Calculated properties

Within DFT-r2SCAN, Ni₃CaSiGe₃O₁₂ [R3̄, No. 148] is found to have a magnetic moment of 0.30 μB/atom.

Within DFT-HSE06, PuCs₂O₂Br₄ [C2/m, No. 12] is found to have a magnetic moment of 0.22 μB/atom.

WIr2Co [I4/mmm] (spins up-up-down-down) was studied in WC, where its magnetic moment equals 0.00 μB/atom.

Within DFT-HSE06, AuPrO₃ [R3̄c, No. 167] (same cell size and shape as PrCuO₃) is found to have a magnetic moment of 0.40 μB/atom.

Within DFT-PBEsol, PbCo₂Mn [Fm3̄m, No. 225] (-1.5% [001] uniaxial strain) is found to have a magnetic moment of 1.28 μB/atom.

Sn₂Mn₂Lu [I4/mmm, No. 139] ((100) in-plane biaxial strain of -4.5%, no out-of-plane cell relaxation) was studied in DFT-HSE06 (remark: not the ground state; doubtful), where its magnetic moment equals 0.00 μB/atom.

Within DFT-HSE06, FeAl [Pm-3m] (+1.6% biaxial strain in the (111) plane, other dimensions held) is found to have a magnetic moment of 1.18 μB/atom.

Within DFT-r2SCAN, MnScNa₂O₄ [P2/m, No. 10] is found to have a magnetic moment of 0.50 μB/atom.